First-principles data

HfZr5RuS (space group No. 1); DFT (r2SCAN); mean Hf NN distance: 2.427 angstrom